Computed values

According to r2SCAN, monoclinic Ag2MgSSe3Si in Cm, no. 8 (remark: signs depend on the cell's orientation) has a SHG coefficient d32 of 7.89 pm/V, a SHG coefficient d31 of -6.44 pm/V, a SHG coefficient d13 of -2.84 pm/V, a SHG coefficient d11 of 2.51 pm/V, a SHG coefficient d12 of -1.23 pm/V and a SHG coefficient d33 of -0.57 pm/V. At the r2SCAN level, monoclinic O12SnV4 in C2, no. 5 (remark: signs depend on the cell's orientation) shows a SHG coefficient d22 of -5.90 pm/V, a SHG coefficient d23 of -2.73 pm/V, a SHG coefficient d16 of -2.43 pm/V and a SHG coefficient d14 of 0.40 pm/V. At the r2SCAN level, eulytine-type bismuth orthogermanate (remark: signs depend on the cell's orientation) shows a SHG coefficient d14 of 1.87 pm/V. According to r2SCAN, monoclinic MgO8Zn7 in Cm, no. 8 (remark: signs depend on the cell's orientation) has a SHG coefficient d11 of -15.3 pm/V, a SHG coefficient d12 of 5.88 pm/V, a SHG coefficient d13 of 5.79 pm/V, a SHG coefficient d32 of 0.96 pm/V, a SHG coefficient d33 of -0.92 pm/V and a SHG coefficient d31 of -0.04 pm/V. According to r2SCAN, hexagonal N7Si4SrY in P63mc, no. 186 (remark: signs depend on the cell's orientation) has a SHG coefficient d33 of -6.12 pm/V and a SHG coefficient d31 of 2.46 pm/V. According to r2SCAN, orthorhombic GaHo3O6 in Cmc21, no. 36 (remark: signs depend on the cell's orientation) has a SHG coefficient d33 of -1.68 pm/V, a SHG coefficient d31 of 1.00 pm/V and a SHG coefficient d32 of 0.77 pm/V. At the r2SCAN level, orthorhombic AlGaN2 in Pmc21, no. 26 (remark: signs depend on the cell's orientation) shows a SHG coefficient d32 of -1.16 pm/V, a SHG coefficient d31 of -0.80 pm/V and a SHG coefficient d33 of -0.04 pm/V. At the r2SCAN level, chalcopyrite silver thioaluminate (remark: signs depend on the cell's orientation) shows a SHG coefficient d14 of 3.51 pm/V. According to r2SCAN, Cu2MgSiSe4 in Pmn21 (remark: signs depend on the cell's orientation) has a SHG coefficient d33 of 15.3 pm/V, a SHG coefficient d32 of -4.97 pm/V and a SHG coefficient d31 of 2.00 pm/V. According to r2SCAN, monoclinic BHO4Zn2 in P21, no. 4 (remark: signs depend on the cell's orientation) has a SHG coefficient d23 of 0.85 pm/V, a SHG coefficient d14 of 0.74 pm/V, a SHG coefficient d16 of 0.35 pm/V and a SHG coefficient d22 of -0.26 pm/V. According to r2SCAN, orthorhombic Ge2O7S in Pmn21, no. 31 (remark: signs depend on the cell's orientation) has a SHG coefficient d32 of 1.08 pm/V, a SHG coefficient d33 of -0.71 pm/V and a SHG coefficient d31 of -0.60 pm/V. According to r2SCAN, La3Y5O12 in P1 (remark: signs depend on the cell's orientation) has a SHG coefficient d33 of 0.06 pm/V, a SHG coefficient d31 of -0.02 pm/V, a SHG coefficient d16 of -0.02 pm/V and a SHG coefficient d32 of 0.02 pm/V. At the r2SCAN level, rhombohedral magnesium telluride (MgTe) in R3m, no. 160 (remark: signs depend on the cell's orientation) shows a SHG coefficient d33 of 10.3 pm/V, a SHG coefficient d31 of -5.26 pm/V and a SHG coefficient d22 of 2.86 pm/V. According to r2SCAN, monoclinic LuO6Y3 in C2, no. 5 (remark: signs depend on the cell's orientation) has a SHG coefficient d23 of 0.19 pm/V, a SHG coefficient d22 of -0.12 pm/V, a SHG coefficient d16 of -0.10 pm/V and a SHG coefficient d14 of 0.00 pm/V. According to r2SCAN, tetragonal BaHf2O6Sr in I-42m, no. 121 (remark: signs depend on the cell's orientation) has a SHG coefficient d14 of -0.56 pm/V. At the r2SCAN level, stannite CuGaSe4Zn2 (remark: signs depend on the cell's orientation) shows a SHG coefficient d14 of 32.0 pm/V.